Computed values

compound & symmetry & case & functional & change in total relaxation volume on association of the two defects [Å3] & max. displacement of a matrix atom [Å] & q$_{Bader}$(Ni) [e] & shortest Ni-Ru interatomic distance [Å] & displacement of Ni from the ideal lattice site [Å] & q$_{Bader}$(O) [e] \\
\hline
ruthenium & P6$_{3}$/mmc & Ni_Ru-O_i pair, 96-site supercell, 2.83 Å apart, sharing 3 host neighbours, O beside 4 Ru & r²SCAN & 0.2 & 0.38 & 0.02 & 2.60 & 0.05 & -0.96 \\